First-principles data

formula; case; theory; remark; 200 °C forward rate constant, log10(k/s⁻¹); 300 °C forward rate constant, log10(k/s⁻¹); 400 °C forward rate constant, log10(k/s⁻¹); log10(k_rev/s⁻¹) at 300 °C, per site at unit coverages; log10 of the reactive sticking coefficient at 300 °C, neglecting site blocking by the layer
the reaction H2* → 2 H* on Ir(111) precovered with 2.5 Me-amd per nm²; 1.61 nm² cell, Me-amd: N,N'-dimethylacetamidinate; harmonic transition-state theory on optB88-vdW//rev-vdW-DF2; "the same calculation in rev-vdW-DF2 missed its lab check on clean surfaces' barriers; the saddle is mainly another motion than the bond's breaking"; 9.6; 10.1; 10.4; 5.2; -2.2